Within rev-vdW-DF2, an adlayer of CH3O on Al-terminated Al3Ti(110) (1.4 nm² cell) (remark: the surface itself rearranges; at best metastable in rev-vdW-DF2; may be far too high, as forms that rebuild the surface were set aside) is found to have a φ (coverage 13.6 nm⁻²) of 2.64 eV.
Within harmonic transition-state theory on rev-vdW-DF2, the surface reaction Br2(ads) → 2 Br(ads) on Si-terminated WSi2(112) (tetragonal phase) (remark: this method missed its lab check on barriers; no saddle, as the path falls straight to the products; a reactant or product has no intact minimum) is found to have a lg(k_rev/s⁻¹) at 300 °C, site-normalised, unit coverages of -2.5.
Within r2SCAN on HSE06 geometries, Au_Si–N_Si in silicon-I (charge +1, spin 1/2, about C1 symmetry, nucleus: Si with 4 Si at 2.32 to 2.36 Å, 6.09 Å from the atom with the most spin) (remark: the isotropic part lacks core polarization) is found to have a Fermi-contact hyperfine coupling a for silicon-29 of -14.7 MHz and an anisotropic part b of the silicon-29 hyperfine interaction (where A∥ = a + 2b) of -4.65 MHz.
antipolar orthorhombic (Pbca) ZrO2 (clamped to the polar phase's (111) plane at 0% biaxial strain, in its own lowest orientation) was studied in HSE06 on r2SCAN+rVV10 geometries (remark: not checked against measurements), where its energy above the polar Pca2_1 film equals -6.4 meV per formula unit.
Ge (germanium) in Fd-3m ([111] tensile test at a constant confining pressure of 4 GPa, other stresses relaxed, stress and strain measured from the hydrostatically compressed state) was studied in r2SCAN (remark: not checked against measurements), where its theoretical tensile strength, taken at the first true-stress peak equals 18.4 GPa and its ε_eng at peak tensile stress equals 20 %.
Within PBE0-D3(BJ)//ωB97X-D3(BJ), gas-phase silyl group transfer between IrH(CO)4 and Si2H6 producing Ir(SiH3)(CO)4 and SiH4 (remark: not checked against measurements) is found to have an enthalpic barrier at 298 K from infinitely separated reactants along the singlet reaction path of 214.1 kJ mol⁻¹.
free-standing 1T-HfS2 monolayer with Ge at the S site was studied in HSE06 (remark: such values missed their lab check), where its acceptor ionization energy (1-/0) equals 1.86 eV, its charge-state transition level (1-/0) under the CBM equals 0.32 eV, its ε(0/-1) − E_vac equals -5.19 eV, its charge-state transition level (2-/1-) referenced to the VBM equals 2.20 eV, its charge-state transition level (2-/1-) under the CBM equals -0.02 eV and its ε(-1/-2) − E_vac equals -4.86 eV.
An O atom (bonded to 1 In, 1 Ga and 1 Zn at 1.86 to 2.15 Å) in a-InGaZnO4 at a low density of 4.75 g/cm³ (quenched, defect-free, sample ID 1) was studied in r2SCAN (remark: such values missed their lab check; a learned potential made the glass), where its nuclear quadrupole coupling constant C_Q of ¹⁷O equals -2.22 MHz and its EFG tensor asymmetry equals 0.51.
the reaction AlH(Me-amd)* → AlH* + Me-amd* on Al-terminated RuAl(100) (Me-amd: N,N'-dimethylacetamidinate) was studied in r2SCAN+rVV10//rev-vdW-DF2 (remark: this method puts whole depositions too far uphill), where its reaction energy E_rxn, non-interacting separate adsorbates equals 0.07 eV.
N on O's site in a stack of orthorhombic Hf0.5Zr0.5O2 between TiN(111) electrodes (1.1 Å from the electrode's outer plane at interface 1, at a site bonded to 3 Ti + 1 Zr, 6.3×10¹³ per cm²) was studied in LAK (remark: one site in one model; the oxide holds a little charge at the Fermi level; only its sign was checked against measurements), where its electron Schottky barrier shift (positive if the effective work function rises) equals -0.01 eV.
Within r2SCAN+rVV10, SiH(NMe2)3 adsorbed on Si0.5Ge0.5(100)-(2×1), with one H on each dimer atom (non-dissociative adsorption, θ = 0.82 nm⁻²) (remark: one random arrangement of the alloy) is found to have a shortest adsorbate-surface H(ads)···Ge(surf) contact (non-bonded) of 2.96 Å.
Within ωB97M-V//PBE0-D3(BJ), the gas-phase reaction TeH(OMe) → Te + MeOH (remark: not checked against measurements; the products need a change of spin) is found to have a ΔH‡ (298 K), one step of 163.1 kJ mol⁻¹, a single-step Gibbs free energy barrier at 298 K and 1 bar of 165 kJ mol⁻¹, a single-step Gibbs free energy barrier at 500 K and 1 bar of 167 kJ mol⁻¹ and a single-step Gibbs free energy barrier at 700 K and 1 bar of 169 kJ mol⁻¹.